DFT results

a-InGaZnO₄ at a low density of 5.53 g/cm³, Ga atom (neighbours O at 1.76, 1.88, 1.88 and 1.90 Å; nearest metal Ga at 2.97 Å), non-defective cell, melt-quench realization 5; r2SCAN meta-GGA (remark: not checked against measurements; a learned potential made the glass); Ga 1s binding energy shift in the initial-state approximation, relative to the Ga mean in the pristine film -0.21 eV